Simulation summary

Within r2SCAN meta-GGA, Tm<sub>2</sub>N (R-3m) is found to have a density of 10.07 g/cm³, an energy above competing phases of 106 meV/atom and a states at Fermi level of 0.45 per eV per atom.
CsTaN2 (I-42d) was studied in r²SCAN+rVV10, where its density equals 6.79 g/cm³, its energy above competing phases equals -255 meV/atom and its cohesive energy equals 5.85 eV/atom.
Ba<sub>2</sub>ZnMoO<sub>6</sub> (Fm-3m) was studied in r2SCAN meta-GGA, where its density equals 6.62 g/cm³, its energy above competing phases equals -6 meV/atom and its cohesive energy equals 5.41 eV/atom.
LaCu<sub>2</sub>Al<sub>4</sub>Si (Pmm2) was studied in r²SCAN+rVV10, where its density equals 4.74 g/cm³, its energy above competing phases equals 114 meV/atom, its cohesive energy equals 4.39 eV/atom and its states at Fermi level equals 0.21 per eV per atom.
Within r2SCAN meta-GGA, CaRhSi3 (I4mm) is found to have a density of 4.41 g/cm³, an energy above competing phases of 12 meV/atom, a cohesive energy of 4.95 eV/atom and a states at Fermi level of 0.37 per eV per atom.
Within r2SCAN meta-GGA, Sc<sub>3</sub>Pt<sub>2</sub>In<sub>3</sub> (P-62m) is found to have a density of 8.92 g/cm³, an energy above competing phases of -30 meV/atom, a cohesive energy of 4.79 eV/atom and a states at Fermi level of 0.56 per eV per atom.
Ac<sub>3</sub>Mg<sub>2</sub>Au<sub>3</sub>In (Amm2) was studied in r2SCAN meta-GGA, where its density equals 9.65 g/cm³, its energy above competing phases equals -8 meV/atom, its cohesive energy equals 3.71 eV/atom and its states at Fermi level equals 0.68 per eV per atom.
Within r2SCAN meta-GGA, CrB-type YSi is found to have a density of 4.47 g/cm³, an energy above competing phases of -77 meV/atom, a cohesive energy of 5.30 eV/atom and a states at Fermi level of 0.47 per eV per atom. Experimentally, it has a density of 4.5 g/cm³ (Bf).
Within r2SCAN meta-GGA, LiNiN (P4/mmm) is found to have a density of 4.05 g/cm³, a cohesive energy of 3.82 eV/atom and a states at Fermi level of 0.307 per eV per atom.
La<sub>4</sub>Ni<sub>2</sub>Ru (I-42d) was studied in r2SCAN meta-GGA, where its density equals 7.29 g/cm³, its energy above competing phases equals 43 meV/atom, its cohesive energy equals 4.72 eV/atom and its states at Fermi level equals 0.30 per eV per atom.
CuHg<sub>2</sub>GaTe<sub>4</sub> (I-42m) was studied in r²SCAN+rVV10, where its density equals 7.07 g/cm³, its energy above competing phases equals 13 meV/atom and its cohesive energy equals 2.54 eV/atom.
In<sub>16</sub>Nb<sub>15</sub>MoO<sub>48</sub> (P1) was studied in r²SCAN+rVV10, where its density equals 5.08 g/cm³, its energy above competing phases equals 108 meV/atom and its cohesive energy equals 5.85 eV/atom.
stannite Cu<sub>2</sub>HgSiTe<sub>4</sub> was studied in r²SCAN+rVV10, where its density equals 6.53 g/cm³, its energy above competing phases equals 0 meV/atom and its cohesive energy equals 3.11 eV/atom. When Cu2HgSiTe4 (I-42m) is measured, the density is 6.551 g/cm³ (stannite, 300 K, X-ray).
ZrTiN<sub>2</sub> (P4/mmm) was studied in r2SCAN meta-GGA, where its density equals 6.35 g/cm³, its energy above competing phases equals 87 meV/atom, its cohesive energy equals 6.85 eV/atom and its states at Fermi level equals 0.41 per eV per atom.
Ti2SnC MAX phase (P63/mmc) was studied in r2SCAN meta-GGA, where its density equals 6.32 g/cm³, its energy above competing phases equals -40 meV/atom, its cohesive energy equals 5.86 eV/atom and its states at Fermi level equals 0.43 per eV per atom. In experiments on it, the density is 6.36 g/cm³ (211 MAX phase, theoretical density from lattice parameters).
Within r²SCAN+rVV10, Hf<sub>4</sub>GaC<sub>2</sub> (Cmcm) is found to have a density of 12.29 g/cm³, an energy above competing phases of 35 meV/atom, a cohesive energy of 7.31 eV/atom and a states at Fermi level of 0.41 per eV per atom.